Simulation summary

| Compound | System | Method | Result |
|---|---|---|---|
| an isolated pair of neutral Li and Te atoms | lowest electronic state found | scalar-relativistic r2SCAN | HOMO level at 0.35 Å separation -4.05 eV; HOMO level at 0.4 Å separation -3.35 eV; HOMO level at 0.45 Å separation -2.80 eV; HOMO level at 0.5 Å separation -3.22 eV; HOMO level at 0.6 Å separation -4.96 eV; HOMO level at 0.7 Å separation -5.26 eV |
| isolated neutral Li–Ir diatomic system | lowest electronic state identified | scalar-relativistic r2SCAN | HOMO level at 0.125 Å separation -6.60 eV; HOMO level at 0.15 Å separation -6.60 eV; HOMO level at 0.2 Å separation -6.65 eV; HOMO level at 0.25 Å separation -6.76 eV; HOMO level at 0.3 Å separation -6.91 eV; HOMO level at 0.35 Å separation -7.05 eV |
| isolated neutral Ne–Ir diatomic system | lowest electronic state identified | scalar-relativistic r2SCAN | HOMO level at 1.2 Å separation -3.59 eV; HOMO level at 1.3 Å separation -4.16 eV; HOMO level at 1.4 Å separation -4.62 eV; HOMO level at 1.5 Å separation -4.82 eV; HOMO level at 1.6 Å separation -5.03 eV; HOMO level at 1.8 Å separation -4.98 eV |
| isolated neutral Mn–Nb diatomic system | lowest electronic state identified | scalar-relativistic r2SCAN | HOMO level at 0.6 Å separation -2.94 eV; HOMO level at 0.7 Å separation -3.73 eV; HOMO level at 0.8 Å separation -3.89 eV; HOMO level at 0.9 Å separation -3.84 eV; HOMO level at 1 Å separation -3.77 eV; HOMO level at 1.1 Å separation -3.76 eV |
| an isolated pair of neutral Sc and Tc atoms | lowest electronic state found | scalar-relativistic r2SCAN | HOMO level at 2 Å separation -3.87 eV |
| an isolated pair of neutral Se and Cs atoms | lowest electronic state found | scalar-relativistic r2SCAN | HOMO level at 1.3 Å separation -2.39 eV; HOMO level at 1.4 Å separation -2.37 eV; HOMO level at 1.5 Å separation -2.33 eV; HOMO level at 1.6 Å separation -2.28 eV; HOMO level at 1.8 Å separation -2.29 eV; HOMO level at 2 Å separation -3.09 eV |
| isolated neutral He–Cu diatomic system | lowest electronic state identified | scalar-relativistic r2SCAN | HOMO level at 0.05 Å separation -3.46 eV; HOMO level at 0.07 Å separation -3.41 eV; HOMO level at 0.1 Å separation -3.33 eV; HOMO level at 0.125 Å separation -3.30 eV; HOMO level at 0.15 Å separation -3.30 eV; HOMO level at 0.2 Å separation -3.31 eV |
| isolated neutral Si–Zr diatomic system | lowest electronic state identified | scalar-relativistic r2SCAN | HOMO level at 1.8 Å separation -4.11 eV; HOMO level at 2 Å separation -4.20 eV; HOMO level at 2.2 Å separation -4.35 eV |
| isolated neutral Be–Ca diatomic system | lowest electronic state identified | scalar-relativistic r2SCAN | HOMO level at 2.2 Å separation -3.47 eV; HOMO level at 2.4 Å separation -3.23 eV; HOMO level at 2.6 Å separation -3.03 eV; HOMO level at 2.8 Å separation -3.53 eV |
| an isolated pair of neutral Cr and Bi atoms | lowest electronic state found | scalar-relativistic r2SCAN | HOMO level at 0.3 Å separation -2.41 eV; HOMO level at 0.35 Å separation -2.46 eV; HOMO level at 0.4 Å separation -3.01 eV; HOMO level at 0.45 Å separation -3.79 eV; HOMO level at 0.5 Å separation -4.93 eV; HOMO level at 0.6 Å separation -4.33 eV |
| neutral Ne atom interacting with a second neutral Ne atom in vacuum | lowest electronic state identified | scalar-relativistic r2SCAN | HOMO level at 0.1 Å separation -2.34 eV; HOMO level at 0.125 Å separation -2.00 eV; HOMO level at 0.15 Å separation -4.40 eV; HOMO level at 0.2 Å separation -9.80 eV; HOMO level at 0.25 Å separation -7.50 eV; HOMO level at 0.3 Å separation -5.61 eV |
| isolated neutral Li–Cd diatomic system | lowest electronic state identified | scalar-relativistic r2SCAN | HOMO level at 2.4 Å separation -3.00 eV; HOMO level at 2.6 Å separation -3.05 eV |
| isolated neutral S–Rh diatomic system | lowest electronic state identified | scalar-relativistic r2SCAN | HOMO level at 1.2 Å separation -5.03 eV; HOMO level at 1.3 Å separation -4.89 eV; HOMO level at 1.4 Å separation -4.86 eV; HOMO level at 1.5 Å separation -4.92 eV; HOMO level at 1.6 Å separation -5.03 eV; HOMO level at 1.8 Å separation -5.13 eV |
| isolated neutral S–Cr diatomic system | lowest electronic state identified | scalar-relativistic r2SCAN | HOMO level at 0.5 Å separation -4.60 eV; HOMO level at 0.6 Å separation -6.03 eV; HOMO level at 0.7 Å separation -5.81 eV; HOMO level at 0.8 Å separation -5.27 eV; HOMO level at 0.9 Å separation -4.62 eV; HOMO level at 1 Å separation -3.63 eV |
| isolated neutral He–B diatomic system | lowest electronic state identified | scalar-relativistic r2SCAN | HOMO level at 1.2 Å separation -4.75 eV; HOMO level at 1.3 Å separation -4.62 eV; HOMO level at 1.4 Å separation -4.53 eV; HOMO level at 1.5 Å separation -4.47 eV; HOMO level at 1.6 Å separation -4.44 eV; HOMO level at 1.8 Å separation -4.44 eV |
| isolated neutral Ga–Hf diatomic system | lowest electronic state identified | scalar-relativistic r2SCAN | HOMO level at 1.4 Å separation -4.31 eV; HOMO level at 1.5 Å separation -4.35 eV; HOMO level at 1.6 Å separation -4.40 eV; HOMO level at 1.8 Å separation -4.27 eV; HOMO level at 2 Å separation -4.45 eV; HOMO level at 2.2 Å separation -4.13 eV |